DFT results

Calculations on the gas-phase dissociative ionization e⁻ + Si(O)MeF → Si(O)Me + F⁺ + 2 e⁻ with CCSD(T)//ωB97X-D3(BJ) (remark: not checked against measurements) yield a 0 K thermochemical threshold energy of 23.77 eV.
With B2GP-PLYP-D3(BJ)//ωB97X-D3(BJ), we obtain for the gas-phase electron-impact dissociative ionization TiH$_{2}$Cl + e⁻ → H⁺ + TiHCl + 2e⁻ (remark: not checked against measurements) a 0 K thermochemical threshold energy of 16.02 eV.
With ωB97M-V//ωB97X-D3(BJ), we obtain for the gas-phase dissociative ionization e⁻ + GaHEt → GaEt⁺ + H + 2 e⁻ (remark: not checked against measurements) a 0 K thermochemical threshold energy of 8.99 eV.
With PBE0-D3(BJ)//ωB97X-D3(BJ), we obtain for the gas-phase dissociative ionization e⁻ + SnHBr → SnH + Br⁺ + 2 e⁻ (remark: not checked against measurements) a 0 K thermochemical threshold energy of 15.09 eV.
With ωB97M-V//ωB97X-D3(BJ), we obtain for the O-loss channel forming GeF⁻ in DEA to gaseous GeOF (remark: not checked against measurements) a 0 K thermochemical threshold energy of 3.03 eV.
With B2GP-PLYP-D3(BJ)//ωB97X-D3(BJ), we obtain for the electron-induced heterolytic cleavage CH$_{2}$(SiH$_{3}$)$_{2}$ → SiH$_{3}$CHSiH$_{3}$⁺ + H⁻ with isomerization of the cation in the gas phase (parent molecule: 1,3-disilapropane) (remark: not checked against measurements) a 0 K thermochemical threshold energy of 9.91 eV.
With B2GP-PLYP-D3(BJ)//ωB97X-D3(BJ), we obtain for the gas-phase dissociative ionization e⁻ + AlMe2(tBu) → AlMe2 + tBu⁺ + 2 e⁻ (remark: not checked against measurements) a 0 K thermochemical threshold energy of 9.62 eV.
With PBE0-D3(BJ)//ωB97X-D3(BJ), we obtain for the electron-induced breakup of a free C$_{2}$F$_{5}$CH$_{2}$OH molecule into structurally rearranged CF$_{3}$CF$_{2}$CH$_{2}$O⁺, a neutral hydrogen atom and 2 outgoing electrons (parent molecule: 2,2,3,3,3-pentafluoro-1-propanol) a 0 K thermochemical threshold energy of 12.23 eV.
With B2GP-PLYP-D3(BJ)//ωB97X-D3(BJ), we obtain for the gas-phase dissociative ionization e⁻ + PCl2(NEt2) → PCl(NEt2) + Cl⁺ + 2 e⁻ (remark: not checked against measurements) a 0 K thermochemical threshold energy of 16.32 eV.
With PBE0-D3(BJ)//ωB97X-D3(BJ), we obtain for the gas-phase dissociative electron attachment e⁻ + Mo(cod) → Mo⁻ + cod (cod: 1,5-cyclooctadiene) (remark: not checked against measurements) a 0 K thermochemical threshold energy of 1.42 eV.
With r²SCAN-D4//ωB97X-D3(BJ), we obtain for the gas-phase dissociative electron attachment e⁻ + MeN=CH2 → CH2NCH2 + H⁻ (parent molecule: N-methylmethanimine) (remark: not checked against measurements) a 0 K thermochemical threshold energy of 2.76 eV.
Calculations on the gas-phase dissociative electron attachment e⁻ + ZnEt2(thf) → ZnEt(thf)⁻ (as loosely held pieces) + C2H5 (thf: tetrahydrofuran) with PBE0-D3(BJ)//ωB97X-D3(BJ) (remark: not checked against measurements) yield a 0 K thermochemical threshold energy of 2.00 eV.
Calculations on the gas-phase dissociative ionization e⁻ + InMe3(OH2) → InMe2(OH2) + CH3⁺ + 2 e⁻ with B2GP-PLYP-D3(BJ)//ωB97X-D3(BJ) (remark: not checked against measurements) yield a 0 K thermochemical threshold energy of 12.51 eV.
Calculations on the gas-phase dissociative electron attachment e⁻ + TaCl3Br → TaCl3 + Br⁻ with ωB97M-V//ωB97X-D3(BJ) (remark: not checked against measurements; a ground state's spin is unsure; spin-contaminated) yield a 0 K thermochemical threshold energy of 0.29 eV.
Calculations on the gas-phase ion-pair formation e⁻ + Ga(OMe) → Ga⁺ + OCH3⁻ + e⁻ with B2GP-PLYP-D3(BJ)//ωB97X-D3(BJ) (remark: not checked against measurements) yield a 0 K thermochemical threshold energy of 8.60 eV.
With ωB97M-V//ωB97X-D3(BJ), we obtain for the gas-phase dissociative electron attachment e⁻ + HNsBu2 → CH3CH2CHNHCH(CH3)CH2CH3⁻ + CH3 (parent molecule: di-sec-butylamine) (remark: not checked against measurements) a 0 K thermochemical threshold energy of 3.67 eV.